First-principles data

TiGeO4 in I-4m2, +2% biaxial strain in the (001) plane / r2SCAN / strain energy per atom: 7.906 meV per atom / average in-plane stress (tensile positive): 5.905 GPa
Cd$_{3}$BaO$_{4}$ in Cmmm, orthorhombic / PBEsol / density of states within about 0.4 eV of the Fermi energy: 0.132 states/eV per atom / largest normal-mode wavenumber at the simulation cell's Brillouin-zone center: 517.9 cm-1
AuAgO$_{2}$ in Pmmm, orthorhombic / PBEsol / density of states within about 0.2 eV of the Fermi energy: 0.316 states/eV per atom / avg. Fermi velocity v$_{F}$: 3.177 10⁵ m/s / orientation-averaged ρλ product: 28.71 10⁻¹⁶ Ω m²
ZnCu$_{2}$GeTe$_{3}$S in Cm, monoclinic, ε_[010] = +2.4%, uniaxial / PET-OMAD-S (machine-learned potential) / wavenumber of the lowest-lying optical phonon at the Brillouin zone centre (negative if imaginary): 55.39 cm-1
Ga2Se5 in C2/m / MACE-MPA-0+D3(BJ) (machine-learned potential) / incompressibility: 22 GPa
D03 AlCu$_{3}$ / PBEsol / density of states within about 0.2 eV of the Fermi energy: 0.264 states/eV per atom / avg. Fermi velocity v$_{F}$: 11.87 10⁵ m/s / arithmetic mean of the Voigt and Reuss shear moduli: 39.05 GPa / E$_{Hill}$: 108.0 GPa / stiffness matrix element C11: 158.1 GPa / stiffness matrix element C12: 152.0 GPa [measured: AlCu3 (bcc, Im-3m): Young's modulus = 81.4 GPa (polycrystal, 873 K)]
SnPbMg$_{2}$Se$_{4}$ in Pmm2, orthorhombic / HSE06 / calculated bandgap: 1.1 eV
PbCsSbBr$_{6}$ in P312, trigonal / r2SCAN (remark: doubtful) / harmonic average of the effective mass of holes over crystal directions: 5.695 m₀